Simulation summary

cubic silicon(IV) fluoride (SiF4) (I-43m); r2SCAN+rVV10; formation energy -3.40 eV/atom
monoclinic barium magnesium diphosphate (BaMgP2O7) (P21/c); r2SCAN meta-GGA; formation energy -2.91 eV/atom
orthorhombic HfTaC (Pnma); r2SCAN meta-GGA; formation energy -0.68 eV/atom
tetragonal Mn2RuSi (I-4m2); r2SCAN meta-GGA; formation energy -0.40 eV/atom
orthorhombic La3Cu3In (Cmcm); r2SCAN meta-GGA; formation energy -0.29 eV/atom
orthorhombic TiRuO4 (Cmmm); r2SCAN meta-GGA; formation energy -2.20 eV/atom
tetragonal Li7Ag24 (P4/mmm), spin polarization neglected; r2SCAN meta-GGA; formation energy -0.08 eV/atom
monoclinic ordered KTe0.5S1.5 (P21/c); r2SCAN+rVV10; formation energy -0.89 eV/atom
tetragonal Ba5Gd8Co4O21 (I4/m); r2SCAN+U; formation energy -3.07 eV/atom
Sc4ZnGa3 (Amm2); r2SCAN meta-GGA; formation energy -0.59 eV/atom
orthorhombic Y7Pd2Te2 (Imm2); r2SCAN+rVV10; formation energy -0.94 eV/atom
Ta2PtBe2 (P4/mbm); r2SCAN meta-GGA; formation energy -0.57 eV/atom